Relaxed structures from a DFT study of interstitial O near the interface of amorphous HfO2 on amorphous Al2O3

They can include metastable forms and reference structures, such as a clean host or a free molecule. Learned potentials proposed many of the starting structures, and made any amorphous part.

A periodic cell (Al52Hf40O159, charge -2), relaxed in r2SCAN:
251
Lattice="11 0 0 0 11 0 0 0 23.3476" pbc="T T T"
Al 3.319 7.173 0.001
O 0.773 4.53 0.151
Hf 0.057 6.563 0.254
Hf 1.205 9.508 0.321
Hf 4.722 2.336 0.441
O 2.439 0.176 0.518
O 9.693 3.092 0.514
O 3.77 5.465 0.515
O 7.116 7.268 0.651
Hf 8.185 1.858 0.814
Hf 4.517 10.005 0.946
Hf 8.061 8.965 1.087
O 1.76 7.613 1.151
O 10.033 8.218 1.157
O 4.431 7.839 1.309
O 8.602 10.992 1.468
O 7.497 4.978 1.589
O 1.01 1.946 1.679
Hf 5.367 5.843 1.841
O 6.307 9.848 1.798
O 4.4 1.183 2.006
O 5.079 3.782 1.958
O 10.197 5.636 2.017
Hf 0.078 3.775 2.153
O 0.879 9.86 2.333
O 7.043 1.765 2.589
O 3.441 9.939 2.628
Hf 2.355 0.728 2.758
O 1.65 4.421 3.037
Hf 2.886 7.998 3.049
Hf 10.648 8.361 3.15
O 8.419 9.043 3.17
Hf 8.43 5.251 3.34
O 3.894 6.282 3.303
Hf 7.354 10.904 3.39
O 9.539 3.462 3.518
O 6.588 6.453 3.483
Hf 5.279 2.628 3.656
O 1.159 7.197 3.67
O 3.47 1.83 4.136
O 9.397 6.957 4.165
O 7.079 3.952 4.333
O 1.244 0.847 4.428
O 8.958 0.557 4.469
O 4.494 4.222 4.607
Hf 2.592 5.156 4.617
Hf 7.433 7.922 4.724
O 6.339 9.732 4.731
O 3.177 8.53 4.932
O 10.735 9.166 4.972
O 6.448 1.513 5.094
Hf 8.375 2.497 5.051
Hf 10.757 0.111 5.489
O 1.887 3.495 5.551
Hf 5.681 5.539 5.653
O 7.716 6.035 5.752
O 5.731 7.569 5.852
O 4.16 0.223 6.026
O 1.26 6.032 6.015
Hf 4.591 9.245 6.039
Hf 2.632 1.619 6.115
O 9.995 5.037 6.085
Hf 10.461 7.145 6.077
O 10.26 2.084 6.181
O 8.56 8.564 6.222
O 3.765 5.89 6.419
O 1.392 10.998 6.816
O 8.04 3.14 6.903
O 4.324 2.772 6.981
Hf 0.577 4.066 6.984
Hf 5.609 1.189 7.183
O 0.854 8.19 7.28
O 9.866 10.601 7.401
O 7.69 0.784 7.469
O 6.228 4.98 7.517
Hf 8.388 5.073 7.486
Hf 2.465 6.925 7.645
Hf 7.891 9.798 7.577
O 5.847 10.064 7.679
O 1.576 2.397 7.808
O 3.651 8.652 7.836
O 9.573 6.863 7.854
Hf 9.367 1.78 8.103
O 1.511 5.225 8.334
Hf 0.609 9.908 8.348
O 10.012 3.781 8.408
O 3.806 0.696 8.576
Hf 4.875 4.004 8.685
O 5.934 2.254 8.916
O 10.97 0.801 9.339
O 4.073 5.889 9.295
O 8.315 9.165 9.35
Hf 4.271 9.867 9.437
O 8.31 5.459 9.519
Hf 2.208 1.599 9.583
O 3.135 3.482 9.676
O 2.087 10.281 9.734
O 1.978 7.237 9.8
Hf 9.345 7.286 9.874
O 10.875 8.717 9.9
O 8.757 2.158 9.964
O 5.77 8.398 10.007
Hf 2.116 5.209 10.265
O 5.84 10.917 10.424
O 0.682 3.835 10.585
O 5.701 3.994 10.646
Hf 9.437 4.013 10.578
Hf 5.593 1.904 10.894
Hf 4.629 7.013 10.887
O 10.435 6.056 11.041
O 3.687 1.42 11.144
Hf 7.224 9.574 11.1
O 3.576 8.8 11.152
Hf 10.257 0.735 11.284
Hf 1.478 8.766 11.267
O 1.29 1.454 11.541
O 8.273 7.786 11.498
O 8.399 0.074 11.767
O 3.134 5.976 11.948
O 10.096 2.604 12.068
O 8.148 4.398 12.096
O 6.077 6.336 12.103
O 0.091 10.073 12.134
Al 0.79 3.15 12.223
Al 6.291 4.472 12.314
O 6.802 1.976 12.473
Al 2.794 1.245 12.695
Al 10.722 6.265 12.789
O 1.105 7.423 12.821
Al 7.418 7.21 13.002
O 6.755 9.045 12.998
O 0.534 4.732 13.136
O 4.966 3.41 13.187
Al 8.247 1.308 13.327
O 2.188 10.57 13.306
O 2.126 2.867 13.379
O 4.38 0.652 13.495
O 9.083 6.336 13.607
Al 2.77 6.641 13.611
O 9.925 0.717 13.709
Al 0.431 10.675 13.925
Al 5.633 1.815 13.955
Al 8.448 4.549 14.031
O 3.581 8.244 13.977
O 6.744 4.758 14.09
Al 3.689 10.099 14.241
O 8.73 2.808 14.32
O 4.351 5.883 14.418
O 7.027 0.545 14.453
Al 6.837 9.79 14.627
Al 1.51 4.113 14.677
Al 5.196 4.368 14.816
O 6.761 7.316 14.766
O 0.892 1.193 15.019
Al 10.284 2.111 14.984
O 1.949 5.871 15.045
Al 4.919 7.503 14.993
O 10.871 9.621 15.227
O 5.214 9.524 15.326
O 10.886 3.799 15.441
O 5.271 2.643 15.535
O 8.236 9.215 15.582
O 3.248 10.968 15.757
O 8.523 5.189 15.898
Al 8.225 7.324 15.877
Al 2.287 1.427 16.032
O 2.495 3.273 15.971
O 9.993 7.102 16.258
O 9.665 1.203 16.358
Al 9.322 10.415 16.37
Al 10.294 5.197 16.516
Al 0.08 8.46 16.523
O 4.247 7.308 16.647
Al 2.384 6.307 16.782
O 5.771 4.872 16.869
Al 4.386 10.34 17.008
Al 5.565 2.351 17.247
O 1.653 7.95 17.156
Al 7.493 4.706 17.265
O 0.832 5.533 17.348
O 7.291 2.874 17.435
O 7.335 7.203 17.453
Al 8.546 1.663 17.593
O 10.358 9.701 17.649
O 8.018 10.994 17.622
O 5.414 0.666 17.652
O 2.564 1.606 17.746
Al 2.602 3.442 17.771
Al 5.583 7.595 17.767
O 3.218 5.207 17.953
O 5.463 9.291 18.011
O 9.797 4.404 18.062
O 2.949 10.117 18.164
Al 4.927 4.981 18.449
O 4.432 3.164 18.47
Al 6.725 10.382 18.633
Al 2.137 8.696 18.678
O 1.285 3.547 18.991
Al 0.273 5.01 19.014
O 7.682 5.175 18.998
Al 2.721 0.541 19.233
O 9.188 2.067 19.155
O 5.335 6.594 19.167
Al 7.979 7.063 19.234
Al 10.711 10.402 19.236
O 0.882 0.666 19.525
O 7.54 8.957 19.468
Al 8.883 3.894 19.561
O 9.668 7.09 19.566
O 0.729 9.04 19.703
O 3.084 7.938 19.926
O 1.1 6.294 19.968
O 6.725 0.474 20.144
Al 1.039 2.311 20.221
O 2.786 1.975 20.345
O 5.396 4.464 20.283
Al 4 3.225 20.382
O 9.48 10.799 20.408
Al 8.294 1.315 20.536
Al 0.009 7.617 20.468
O 3.829 10.652 20.511
O 10.326 4.245 20.579
O 7.878 3.098 20.849
Al 2.696 6.33 20.754
Al 5.741 6.128 20.974
O 7.258 7.042 20.985
O 3.004 4.554 21.112
Al 4.006 8.906 21.131
Al 7.245 8.789 21.179
Al 5.301 0.35 21.273
O 5.093 2.287 21.439
Al 6.419 3.534 21.635
O 5.664 9.408 21.619
O 4.334 6.992 21.708
O 0.51 2.418 21.927
Al 9.551 10.651 22.149
O 0.105 8.132 22.194
O 8.503 1.05 22.315
Al 10.401 3.883 22.356
O 6.413 5.142 22.417
O 1.951 6.364 22.41
O 8.389 9.336 22.436
O 9.454 5.569 22.732
O 3.121 8.985 22.761
Al 2.521 4.587 22.886
O 0.085 10.974 22.906
O 5.186 0.444 23.05
O 2.848 2.829 23.238
Al 1.381 1.57 23.289
O 6.657 2.768 23.296
Al 7.792 5.756 23.344

A periodic cell (Al52Hf40O159), relaxed in r2SCAN:
251
Lattice="11 0 0 0 11 0 0 0 23.3476" pbc="T T T"
Al 3.31 7.169 -0.001
O 0.76 4.521 0.149
Hf 0.052 6.562 0.243
Hf 1.192 9.505 0.335
Hf 4.688 2.311 0.443
O 2.417 0.173 0.539
O 9.681 3.082 0.508
O 3.762 5.457 0.513
O 7.125 7.256 0.655
Hf 8.171 1.855 0.808
Hf 4.514 9.996 0.958
Hf 8.065 8.953 1.076
O 1.752 7.61 1.157
O 10.054 8.237 1.151
O 4.423 7.834 1.31
O 8.604 10.994 1.48
O 7.485 4.959 1.588
O 0.995 1.943 1.687
Hf 5.355 5.831 1.846
O 6.319 9.845 1.779
O 4.402 1.166 2.015
O 5.062 3.771 1.965
O 10.188 5.643 2.016
Hf 0.078 3.775 2.153
O 0.884 9.857 2.356
O 7.056 1.769 2.616
O 3.443 9.936 2.649
Hf 2.35 0.725 2.763
O 1.644 4.411 3.06
Hf 2.88 7.999 3.056
Hf 10.65 8.351 3.151
O 8.441 9.032 3.164
Hf 8.434 5.256 3.324
O 3.893 6.281 3.306
Hf 7.391 10.898 3.366
O 9.55 3.474 3.535
O 6.602 6.449 3.498
Hf 5.283 2.633 3.66
O 1.16 7.187 3.688
O 3.468 1.847 4.138
O 9.41 6.956 4.192
O 7.1 3.968 4.359
O 8.969 0.56 4.497
O 1.262 0.84 4.46
O 4.513 4.233 4.615
Hf 2.608 5.158 4.612
Hf 7.452 7.928 4.732
O 6.335 9.735 4.685
O 3.183 8.508 4.953
O 10.76 9.155 4.992
O 6.458 1.554 5.146
Hf 8.397 2.51 5.064
Hf 10.768 0.102 5.505
O 1.91 3.509 5.584
Hf 5.712 5.545 5.661
O 7.737 6.061 5.792
O 5.743 7.575 5.85
O 4.185 0.25 6.012
O 1.305 6.053 6.042
Hf 4.627 9.269 5.99
Hf 2.639 1.617 6.116
O 10.038 5.066 6.138
Hf 10.51 7.171 6.084
O 10.29 2.082 6.21
O 8.562 8.623 6.226
O 3.799 5.877 6.457
O 1.413 0.01 6.851
O 8.103 3.163 6.932
O 4.347 2.804 6.998
Hf 0.625 4.111 7.012
Hf 5.651 1.212 7.148
O 0.896 8.208 7.328
O 7.73 0.806 7.493
O 6.263 4.988 7.541
Hf 8.411 5.101 7.501
O 9.907 10.629 7.456
Hf 2.533 6.956 7.644
Hf 7.92 9.822 7.61
O 5.878 10.086 7.638
O 1.6 2.421 7.845
O 3.695 8.688 7.832
O 9.582 6.916 7.863
Hf 9.414 1.793 8.109
O 1.51 5.312 8.392
Hf 0.646 9.932 8.386
O 3.821 0.738 8.539
O 10.076 3.787 8.451
Hf 4.892 3.984 8.65
O 6.014 2.311 8.897
O 4.147 5.858 9.328
O 0.011 0.835 9.439
O 8.414 9.217 9.395
Hf 4.293 9.924 9.388
Hf 2.24 1.636 9.593
O 8.378 5.46 9.556
O 3.186 3.482 9.713
O 2.13 10.34 9.767
O 2.231 7.293 9.906
Hf 9.435 7.31 9.869
O 10.995 8.669 9.943
O 8.81 2.174 10.021
O 5.812 8.414 10.018
Hf 2.198 5.217 10.277
O 5.965 10.9 10.259
Hf 9.584 4.041 10.545
O 0.789 3.802 10.604
O 5.657 3.903 10.792
Hf 5.786 1.814 10.856
Hf 4.556 7.11 10.871
O 10.517 6.032 11.025
O 3.879 1.329 11.086
Hf 7.251 9.553 11.077
O 3.65 8.942 11.206
Hf 10.171 0.821 11.343
Hf 1.538 8.845 11.351
O 8.372 7.821 11.5
O 1.463 1.494 11.69
O 8.222 0.266 11.786
O 3.201 5.929 11.998
O 6.135 6.43 12.042
O 10.21 2.659 12.131
O 8.25 4.397 12.082
Al 6.505 4.679 12.095
O 0.037 10.145 12.113
Al 0.904 3.158 12.258
Al 2.978 0.838 12.542
O 6.482 2.059 12.75
Al 10.724 6.269 12.779
O 1.114 7.425 12.815
Al 7.481 7.277 12.983
O 6.845 9.04 13.012
O 0.59 4.763 13.156
O 2.186 10.317 13.229
O 4.545 0.205 13.36
Al 8.108 1.296 13.402
O 2.314 3.307 13.446
O 9.057 6.313 13.582
Al 2.747 6.569 13.618
O 9.811 0.691 13.709
O 3.133 2.152 13.803
O 6.562 4.515 13.893
Al 0.382 10.686 13.891
Al 8.359 4.515 14.018
O 3.626 8.1 13.961
Al 5.559 1.419 14.153
Al 3.691 9.887 14.245
O 8.65 2.785 14.322
O 4.331 5.741 14.502
O 7.013 0.428 14.581
O 6.746 7.23 14.74
Al 6.827 9.66 14.678
O 0.89 1.28 14.814
Al 1.409 4.28 14.807
Al 10.238 2.111 14.936
Al 4.912 7.396 15.031
Al 5.335 4.468 15.146
O 1.896 5.985 15.102
O 10.866 9.638 15.219
O 10.774 3.84 15.409
O 5.202 9.383 15.368
O 5.227 2.636 15.454
O 8.234 9.141 15.614
O 3.291 10.963 15.643
Al 2.382 1.528 15.78
O 8.406 5.196 15.827
Al 8.193 7.274 15.894
O 2.395 3.384 15.993
O 9.966 7.073 16.225
O 9.69 1.196 16.344
Al 9.312 10.4 16.361
Al 10.223 5.219 16.492
Al 0.057 8.443 16.507
O 4.244 7.243 16.682
O 5.822 4.84 16.872
Al 2.341 6.301 16.854
Al 4.356 10.314 16.986
Al 5.548 2.327 17.232
O 1.619 7.937 17.177
Al 7.598 4.665 17.345
O 7.276 2.841 17.388
O 0.752 5.517 17.355
O 5.411 0.64 17.546
O 7.311 7.158 17.47
O 2.585 1.589 17.581
Al 8.558 1.654 17.581
O 10.328 9.665 17.636
O 8.02 10.986 17.604
Al 2.538 3.405 17.778
Al 5.565 7.598 17.806
O 9.607 4.42 17.988
O 3.189 5.175 17.986
O 5.442 9.292 18.033
O 2.917 10.101 18.097
O 4.448 3.151 18.434
Al 4.914 4.962 18.476
Al 6.738 10.357 18.625
Al 2.105 8.703 18.687
O 1.156 3.52 18.929
Al 0.185 5.028 19.026
Al 2.693 0.557 19.121
O 7.6 5.149 19.076
O 9.153 2.075 19.156
O 5.314 6.574 19.177
Al 10.685 10.389 19.215
Al 7.966 7.043 19.261
O 0.863 0.661 19.44
O 9.677 6.991 19.524
O 7.559 8.936 19.46
Al 8.818 3.874 19.605
O 0.691 9.03 19.7
O 3.061 7.937 19.917
O 1.09 6.278 19.96
O 6.696 0.466 20.111
O 2.754 2.001 20.213
Al 0.993 2.29 20.181
O 5.351 4.452 20.296
Al 3.973 3.223 20.385
O 9.468 10.803 20.397
Al 8.265 1.296 20.538
Al 10.988 7.592 20.458
O 3.782 10.662 20.461
O 10.276 4.258 20.557
Al 2.68 6.322 20.755
O 7.837 3.066 20.872
Al 5.726 6.12 20.987
O 7.241 7.046 20.993
O 2.962 4.538 21.106
Al 3.968 8.92 21.118
Al 5.258 0.341 21.245
Al 7.223 8.793 21.174
O 5.052 2.269 21.431
O 5.635 9.414 21.569
Al 6.379 3.515 21.65
O 4.312 6.984 21.703
O 0.489 2.412 21.896
Al 9.544 10.643 22.141
O 0.074 8.113 22.177
O 8.481 1.03 22.316
Al 10.386 3.881 22.351
O 6.407 5.13 22.413
O 1.936 6.36 22.413
O 8.373 9.333 22.428
O 9.447 5.556 22.728
O 3.104 8.985 22.759
Al 2.506 4.578 22.885
O 0.078 10.973 22.899
O 5.137 0.424 23.029
O 2.82 2.812 23.224
Al 1.345 1.559 23.289
O 6.619 2.744 23.303
Al 7.786 5.74 23.344

A periodic cell (Al52Hf40O159), relaxed in r2SCAN:
251
Lattice="11 0 0 0 11 0 0 0 23.3476" pbc="T T T"
Al 7.78 5.741 0
Al 3.312 7.163 0.026
O 0.756 4.517 0.154
Hf 0.049 6.553 0.26
Hf 1.194 9.498 0.327
Hf 4.697 2.287 0.437
O 2.421 0.166 0.53
O 9.671 3.082 0.513
O 3.758 5.452 0.534
O 7.11 7.261 0.639
Hf 8.168 1.843 0.815
Hf 4.505 9.994 0.987
Hf 8.056 8.95 1.09
O 1.74 7.609 1.178
O 10.03 8.213 1.159
O 4.417 7.825 1.341
O 8.587 10.982 1.476
O 7.475 4.975 1.6
O 0.981 1.938 1.669
O 6.303 9.827 1.813
Hf 5.356 5.813 1.85
O 4.406 1.125 2.002
O 5.058 3.744 1.953
O 10.179 5.625 2.019
Hf 0.057 3.76 2.146
O 0.857 9.876 2.333
O 7.048 1.762 2.615
Hf 2.325 0.708 2.739
O 3.417 9.916 2.675
O 1.641 4.417 3.027
Hf 2.878 7.978 3.087
Hf 10.639 8.367 3.149
O 8.425 9.039 3.177
Hf 8.435 5.263 3.345
O 3.891 6.264 3.327
Hf 7.347 10.89 3.386
O 9.53 3.467 3.531
O 6.584 6.447 3.5
Hf 5.27 2.611 3.655
O 1.138 7.195 3.707
O 3.445 1.825 4.101
O 9.413 6.969 4.17
O 7.063 3.954 4.344
O 1.226 0.829 4.419
O 8.943 0.541 4.484
O 4.499 4.226 4.583
Hf 2.592 5.106 4.586
Hf 7.46 7.925 4.738
O 6.331 9.717 4.735
Hf 8.373 2.491 5.04
O 3.2 8.425 5
O 10.748 9.153 4.994
O 6.437 1.517 5.123
Hf 10.738 0.104 5.488
O 1.848 3.479 5.526
Hf 5.758 5.522 5.591
O 7.775 6.015 5.711
O 5.731 7.526 5.862
O 4.133 0.201 6.029
Hf 4.62 9.242 6.038
Hf 2.593 1.586 6.051
O 10.095 5.094 6.11
O 1.397 6.053 6.057
Hf 10.564 7.169 6.074
O 10.278 2.069 6.178
O 8.547 8.593 6.239
O 3.879 5.603 6.686
O 4.259 2.74 6.81
O 1.384 10.998 6.815
O 8.123 3.173 6.886
Hf 0.647 4.105 7.018
Hf 5.596 1.206 7.177
O 0.921 8.198 7.321
O 9.868 10.632 7.418
O 7.68 0.836 7.521
O 6.326 4.967 7.479
Hf 8.448 5.106 7.478
Hf 7.899 9.842 7.584
Hf 2.544 6.945 7.714
O 5.855 10.098 7.673
O 1.619 2.416 7.812
O 9.613 6.917 7.847
O 3.71 8.665 7.876
Hf 9.388 1.809 8.082
Hf 4.661 4.138 8.273
O 10.067 3.816 8.418
O 1.579 5.243 8.399
Hf 0.618 9.931 8.357
O 3.847 0.768 8.604
O 5.848 2.469 8.79
O 4.109 5.928 9.34
O 10.99 0.84 9.355
O 8.35 9.234 9.365
Hf 4.282 9.947 9.447
O 8.357 5.49 9.526
Hf 2.193 1.636 9.599
O 3.283 3.465 9.68
O 2.1 10.334 9.726
O 2.073 7.267 9.855
Hf 9.391 7.334 9.866
O 10.934 8.711 9.911
O 8.825 2.205 9.981
O 5.791 8.502 10.045
Hf 2.231 5.22 10.316
O 5.872 0.044 10.398
Hf 9.547 4.069 10.537
O 0.812 3.802 10.552
O 5.844 4.149 10.567
Hf 5.474 2.021 10.763
Hf 4.611 7.126 10.904
O 10.475 6.058 11.026
Hf 7.241 9.664 11.078
O 3.661 1.347 11.18
O 3.598 8.905 11.189
Hf 10.214 0.843 11.283
Hf 1.488 8.85 11.318
O 8.365 7.906 11.505
O 1.266 1.46 11.59
O 4.877 3.96 11.732
O 8.3 0.259 11.765
O 3.157 6.087 11.998
O 10.152 2.714 12.092
O 8.229 4.452 12.086
O 6.159 6.491 12.079
O 0.004 10.12 12.095
Al 0.863 3.187 12.222
Al 6.482 4.724 12.206
O 6.513 2.078 12.586
Al 2.739 1.206 12.711
Al 10.731 6.288 12.778
O 1.079 7.481 12.851
Al 7.497 7.356 12.99
O 6.809 9.118 13
O 0.637 4.788 13.1
O 2.138 10.483 13.236
Al 8.145 1.361 13.287
O 2.251 2.925 13.34
O 4.266 0.676 13.62
O 9.073 6.361 13.587
Al 2.72 6.667 13.639
O 9.848 0.748 13.674
Al 0.355 10.68 13.869
O 6.63 4.604 13.972
Al 8.408 4.559 14.016
O 3.548 8.232 14.008
Al 5.651 1.601 14.106
O 8.655 2.817 14.296
Al 3.598 10.058 14.264
O 7.028 0.518 14.492
O 4.374 5.878 14.469
Al 1.531 4.111 14.669
O 6.76 7.319 14.748
Al 6.836 9.756 14.662
O 0.88 1.222 14.893
Al 10.236 2.122 14.918
Al 4.906 7.545 15.013
O 1.948 5.867 15.074
Al 5.362 4.616 15.159
O 10.838 9.651 15.215
O 5.189 9.527 15.308
O 5.226 2.79 15.387
O 10.846 3.825 15.351
O 8.232 9.201 15.605
O 8.457 5.212 15.823
O 3.107 10.859 15.781
Al 8.218 7.319 15.888
Al 2.21 1.377 16.033
O 2.424 3.23 15.982
O 9.991 7.096 16.22
O 9.668 1.221 16.331
Al 9.336 10.424 16.351
Al 10.266 5.2 16.451
Al 0.07 8.466 16.505
O 4.3 7.34 16.675
Al 2.306 6.281 16.814
O 5.851 4.901 16.892
Al 4.355 10.322 17.006
Al 5.525 2.389 17.16
O 1.637 7.939 17.156
Al 7.637 4.677 17.332
O 5.345 0.715 17.417
O 7.263 2.862 17.358
O 0.753 5.519 17.359
O 7.361 7.181 17.48
Al 8.529 1.665 17.566
O 10.356 9.701 17.637
O 8.024 10.989 17.605
O 2.504 1.574 17.744
Al 2.551 3.412 17.779
Al 5.612 7.622 17.807
O 3.209 5.189 17.911
O 9.621 4.398 17.962
O 5.511 9.333 18.027
O 2.959 10.089 18.197
O 4.426 3.172 18.416
Al 4.918 4.985 18.468
Al 2.123 8.676 18.692
Al 6.837 10.298 18.673
O 1.187 3.553 18.955
Al 0.176 5.05 19.03
O 9.139 2.068 19.141
O 7.627 5.144 19.07
Al 2.694 0.525 19.245
O 5.329 6.593 19.18
Al 10.697 10.388 19.238
Al 8.007 7.006 19.266
O 0.861 0.649 19.543
O 9.722 6.927 19.522
O 7.633 8.899 19.492
Al 8.831 3.861 19.593
O 0.692 9.007 19.691
O 3.068 7.928 19.945
O 1.118 6.269 19.971
O 6.708 0.451 20.1
Al 1.007 2.315 20.2
O 2.759 2 20.295
O 5.365 4.45 20.281
Al 3.986 3.22 20.392
O 9.458 10.795 20.399
Al 8.271 1.296 20.536
Al 0.01 7.575 20.468
O 3.785 10.656 20.539
O 10.28 4.247 20.554
Al 2.694 6.32 20.783
O 7.851 3.064 20.874
Al 5.734 6.112 20.989
O 7.269 7.009 21
O 2.989 4.542 21.125
Al 3.987 8.901 21.144
Al 7.254 8.75 21.201
Al 5.289 0.321 21.26
O 5.076 2.257 21.43
O 5.666 9.39 21.547
Al 6.393 3.508 21.654
O 4.328 6.978 21.724
O 0.482 2.423 21.91
Al 9.543 10.642 22.145
O 0.083 8.106 22.185
O 8.477 1.026 22.316
Al 10.378 3.881 22.353
O 6.4 5.119 22.421
O 1.943 6.357 22.433
O 8.39 9.321 22.442
O 9.444 5.553 22.731
O 3.12 8.972 22.784
Al 2.509 4.57 22.901
O 0.083 10.968 22.891
O 5.174 0.396 23.04
O 2.829 2.805 23.234
Al 1.348 1.556 23.277
O 6.625 2.739 23.307
